Calculated properties

[PBEsol, harmonic] Fe2 N5 Tb3 [Immm]: lowest optical phonon at Γ (negative if imaginary) by PBEsol = 80 cm⁻¹, highest phonon at Γ without the LO shift by PBEsol = 700 cm⁻¹, lowest phonon among the waves that double the cell (negative if imaginary) by PBEsol = 52 cm⁻¹, most imaginary phonon (negative, or 0 if there is none) by PBEsol = 0 cm⁻¹, top of the phonon spectrum by PBEsol = 839 cm⁻¹, mean phonon frequency by PBEsol = 335 cm⁻¹
[PBEsol, harmonic] Si4 Ti1 V1 [F222]: lowest optical phonon at Γ (negative if imaginary) by PBEsol = 188 cm⁻¹, highest phonon at Γ without the LO shift by PBEsol = 470 cm⁻¹, lowest phonon among the waves that double the cell (negative if imaginary) by PBEsol = 123 cm⁻¹, most imaginary phonon (negative, or 0 if there is none) by PBEsol = 0 cm⁻¹, top of the phonon spectrum by PBEsol = 470 cm⁻¹, mean phonon frequency by PBEsol = 296 cm⁻¹
[PBEsol, harmonic] Ca1 F8 Pb3 [Pm3̄m]: lowest optical phonon at Γ (negative if imaginary) by PBEsol = 57 cm⁻¹, highest phonon at Γ without the LO shift by PBEsol = 345 cm⁻¹, lowest phonon among the waves that double the cell (negative if imaginary) by PBEsol = 44 cm⁻¹, most imaginary phonon (negative, or 0 if there is none) by PBEsol = 0 cm⁻¹, top of the phonon spectrum by PBEsol = 358 cm⁻¹, mean phonon frequency by PBEsol = 173 cm⁻¹
[PBEsol, harmonic] Ge2 Zr3 [P4/mbm], element: Ge: lowest optical phonon at Γ (negative if imaginary) by PBEsol = 125 cm⁻¹, highest phonon at Γ without the LO shift by PBEsol = 261 cm⁻¹, lowest phonon among the waves that double the cell (negative if imaginary) by PBEsol = 74 cm⁻¹, most imaginary phonon (negative, or 0 if there is none) by PBEsol = 0 cm⁻¹, top of the phonon spectrum by PBEsol = 261 cm⁻¹, mean phonon frequency by PBEsol = 176 cm⁻¹